Computed values

Q: What does r2SCAN on HSE06 geometries give for the titanium–carbon complex (Ti(Al)–C(N)) in AlN (aluminum nitride) (charge +1, spin 1/2, about C3v symmetry, nucleus: Al with 4 N at 1.89 to 1.90 Å, 2.97 Å from the atom with the most spin) (remark: the isotropic part lacks core polarization)?
A: The isotropic ²⁷Al HFCC is 9.36 MHz and the ²⁷Al dipolar hyperfine coupling b (A_∥ = a_iso + 2b) is 0.38 MHz.